Simulation summary

We ran r2SCAN meta-GGA on Ac1 H1 O1 (P4/nmm) and found that its calculated least direct gap is 3.18 eV.
We ran G0W0 with spin-orbit coupling on Ba3 O19 V6 (P1) and found that its calculated band gap is 4.82 eV.
When Na1 Se4 Ti1 (P2_1/c) is calculated with r2SCAN meta-GGA, the shear modulus is 12 GPa and the Young's modulus is 31 GPa.
When In1 Mg1 O2 (R-3m) is calculated with r2SCAN+U, the net magnetic moment is 0.00 μB per atom.
We ran r2SCAN meta-GGA on LaNb4S8 (P63/mmc) and found that its density is 4.45 g/cm³, its energy above competing phases is -9 meV/atom, its cohesive energy is 5.67 eV/atom and its states at Fermi level is 0.31 per eV per atom.
We ran HSE06 hybrid DFT on Br1 Cl4 Cs3 Tb2 Te2 (Pmmn) (remark: 4f levels left out) and found that its calculated band gap is 2.69 eV.
When N1 W1 (P6_3mc) is calculated with r2SCAN meta-GGA, the net magnetic moment is 0.00 μB per atom.
When Mo1 O8 Ru1 Sr2 (I-4) is calculated with r2SCAN meta-GGA, the bulk modulus is 73 GPa.
We ran r2SCAN+rVV10 on Cu2 Ga1 Pt1 (P4/mmm) and found that its shear modulus is 54 GPa and its Young's modulus is 148 GPa.
When C3 Hf2 Li1 S6 Ti4 (C2/m) is calculated with r2SCAN meta-GGA, the bulk modulus is 65 GPa.
We ran r2SCAN meta-GGA on Al2 Be3 C3 (Cm) and found that its net magnetic moment is 0.00 μB per atom.
When the (0001) surface of RbLuO2 (P63/mmc) is calculated with r2SCAN meta-GGA (remark: may be polar), the surface energy is 2.01 J/m².
When the (120) Al2 Ge1 Mg1 P4 surface (Pmn2_1) is calculated with r2SCAN meta-GGA, the surface energy is 0.85 J/m².
We ran r2SCAN meta-GGA on Be1 Ga1 Na1 Se5 Zn2 (P2_12_12_1) and found that its calculated band gap is 2.28 eV.
When the (11-1) surface of Os4ZnAl6Si (C2) is calculated with r2SCAN meta-GGA (remark: may be polar), the surface energy is 2.24 J/m².
When the (210) surface of Cs2TeI6 (Fm-3m) is calculated with r2SCAN meta-GGA (remark: perhaps lowered by a distortion), the surface energy is 0.11 J/m².
We ran r2SCAN meta-GGA on Ga2 Ir1 Zr6 (P-62m) and found that its density is 7.91 g/cm³, its energy above competing phases is 31 meV/atom, its cohesive energy is 5.79 eV/atom and its states at Fermi level is 1.13 per eV per atom.
We ran r2SCAN meta-GGA on the (100) surface of half-Heusler ScPtSb (F-43m) and found that its adsorption energy of whole H2 in r2SCAN is -0.19 eV.
When Ra2Zr6N9 (P-31m) is calculated with r2SCAN meta-GGA, the density is 7.10 g/cm³, the energy above competing phases is 32 meV/atom, the cohesive energy is 6.33 eV/atom and the states at Fermi level is 0.12 per eV per atom.
We ran r2SCAN+rVV10 on the (21-30) Al13 As1 P10 Se3 surface (P3) (remark: may be polar) and found that its surface energy is 1.03 J/m².
We ran r2SCAN meta-GGA on Pd1 Sn2 (Fm-3m) and found that its net magnetic moment is 0.00 μB per atom.
We ran r2SCAN+rVV10 on CdTe (Pm-3n) and found that its calculated least direct gap is 1.15 eV. In the lab, CdTe (zinc blende, F-43m) shows a band gap of 1.5 eV.
We ran r2SCAN+rVV10 on ordered K0.5Na1.5SrTeI2 (C2/m) and found that its density-of-states mass of the electrons is 0.95 mₑ, its density-of-states mass of the holes is 2.93 mₑ, its electrons' least distance to the next band, among the states near their edge is 0.04 eV, its electron mass in the lightest direction is 0.38 mₑ, its electron mass in the heaviest direction is 1.73 mₑ and its distance from the electrons' edge to the other spin's is 0.00 eV.
When the (011) O2 Sr3 Te1 surface (Immm) is calculated with r2SCAN meta-GGA (remark: on (011), next to O and Sr), the barrier to splitting gaseous H2 in r2SCAN is 0.04 eV, the barrier to splitting adsorbed H2 in r2SCAN is 0.14 eV, the transition-state energy for splitting H2 in r2SCAN is 0.04 eV and the energy of H2's fragments side by side in r2SCAN is -0.57 eV.